GGA-PBE gives the (100) face of RuCuAl₄ in I422 (12.0 Å film) a workfunction of 4.1 eV.
r²SCAN gives RuIrSi₂ in P4/mmm a density of states N(E) averaged over approximately EF ± 0.4 eV of 0.605 states/eV per atom.
GGA-PBEsol gives a substitutional Ge impurity at the As site (Ge_As) in Al₄P₃As in R3m (1 in 4) a lattice parameter a of 3.895 angstrom, a c lattice constant of 38.64 angstrom, an average bond length at the dopant site (4 nearest neighbors) of 2.450 angstrom and a volume change per atom of 0.205 %.
GGA-PBE gives AlB2-type VB2 in P6/mmm a density of states N(E) averaged over approximately EF ± 0.4 eV of 0.408 states/eV per atom.
GGA-PBE gives a neutral missing Mo atom (v_Mo) in MoGeSi in I4mm (27-atom cell) an average outward breathing displacement of the defect's nearest neighbours of -0.017 angstrom and a max. displacement of host atoms of 0.111 angstrom.
GGA-PBE predicts that neutral antisite Ti on the Zr sublattice (Ti_Zr) in ZrTiN₂O in Cc (30-atom cell) has an average outward breathing displacement of the defect's nearest neighbours of -0.076 angstrom and a max. displacement of host atoms of 0.148 angstrom.
GGA-PBE predicts that NbMo₂ in Fmmm has a lattice parameter a of 3.201 angstrom, a lattice parameter b of 4.559 angstrom, a c lattice constant of 13.54 angstrom, a ρ_calc of 9.576 g/cm3, a mean NN distance of 2.730 angstrom and a separation of the closest pair of atoms of 2.702 angstrom.
GGA-PBEsol gives the (100) face of In₃PAsSb in Imm2 (8.7 Å film) a CBM depth below vacuum of 4.1 eV.
GGA-PBE predicts that Al₈P₄Sb₃As in R3m (remark: doubtful: it includes the strain energy of another functional's geometry) has an E_mix (ref. Al₂PAs and Al₂PSb, both R3m) of 8.342 meV per atom.
GGA-PBEsol predicts that a free-standing 2D crystal of Pb₄S₃O has a hole conductivity effective mass (directional harmonic mean) of 0.340 m0.
GGA-PBE predicts that ScAlN2 in Cm has a theoretical largest Eg near the Fermi energy of 2.881 eV and a theoretical energy gap between occupied and unoccupied states of 2.881 eV.
SevenNet-l3i5 (machine-learned potential) gives the (100) surface of rutile GeO2 in P42/mnm (6.7 Å film) a surface formation energy of 0.8 J/m².